First-principles data

We ran DFT-r2SCAN on Zr2AsN2 in I4/mmm (at 2 GPa) and found that its lattice parameter a is 3.655 Å, its lattice constant c is 12.11 Å, its D$_{calc}$ is 5.862 g/cm³, its average nearest-neighbor distance is 2.331 Å and its ⟨d⟩ from the Zr site to its 4 NNs is 2.096 Å.
We ran PET-MAD-S 1.6 (machine-learned potential) on Li$_8$GeO$_6$ in P6$_3$cm and found that its bulk modulus B is 81 GPa.